Within transition-state theory on RPBE with r²SCAN+rVV10's prefactor, a single Cu adatom at an A step (with a square microfacet), with Ag in every second site of its edge, of Cu(111) (remark: the same calculation in r2SCAN+rVV10 missed its lab check on barriers; the added element's arrangement is assumed; the prefactor is assumed, and may be tenfold off) is found to have a Γ_ex per path for step descent at 25 °C of 2.6e+07 s⁻¹, a Γ_ex per path for step descent at 100 °C of 2.5e+08 s⁻¹, a Γ_ex per path for step descent at 250 °C of 3.3e+09 s⁻¹ and a Γ_ex per path for step descent at 400 °C of 1.4e+10 s⁻¹.